## cubic Ca₃Al₂Si₃O₁₂ in Ia-3d
r2SCAN0 results
remark: without LO-TO splitting
highest zone-center phonon frequency: 1040 cm-1

## cubic Zn₃BeTe₄ in P-43m
HSE06 results
theoretical least direct gap: 2.68 eV
density: 5.46 g/cm³
energy above competing phases: 16 meV/atom

## tetragonal Nb₃Cu₂ in I4/mmm
r2SCAN+rVV10 results
formation energy: 0.04 eV/atom

## monoclinic Hg₃ZrSe₂Cl₆ in P2₁/c
HSE06 results
theoretical least direct gap: 4.03 eV

## CaSnO3 in R-3
HSE06, with r2SCAN's spin-orbit correction results
theoretical band gap in the photodiode: 4.80 eV

## monoclinic Ca₂Au₇Al₃ in P2/m
r2SCAN results
formation energy: -0.59 eV/atom

## tetragonal GaSiO₃ in I4₁/a
r2SCAN0 results
net magnetic moment: 0.00 μB/atom

## orthorhombic La₂PbSi₂ in Cmmm
r2SCAN results
net magnetic moment: 0.00 μB/atom

## tetragonal AgMg₂GaS₄ in I-42m, (110) surface plane
r2SCAN+rVV10 results
surface energy: 0.71 J/m2

## Ba2Ta5O9 in P4/mmm, (001) surface
r2SCAN results
surface energy: 1.15 J/m2

## triclinic La₄In₄O₁₁ in P1
HSE06 results
theoretical least direct gap: 2.23 eV

## monoclinic Ca₃MoO₆ in P2₁/c
r2SCANh results
theoretical band gap: 3.63 eV

## tetragonal BaCu₂As₂ in I4/mmm
r2SCAN+rVV10 results
volume: 20.4 Å³/atom

## tetragonal ordered Mg₀.₅Zn₀.₅S in P-4m2
derived from AMSET without the carriers' screening of phonons (r2SCAN's bands fitted to HSE06's, with spin-orbit coupling), and from the phonons' Boltzmann equation (r2SCAN+rVV10) results
peak figure of merit with electrons at 900 K for the lattice scaled from 300 K: 0.064

## Ca2GaSbN4 in Pmn21
r2SCAN results
volume: 15.3 Å³/atom

## 6H-SiC in P63mc
r2SCAN results
formation energy: -0.30 eV/atom
observed: formation enthalpy = -65.2 kJ/mol (6H, 298 K)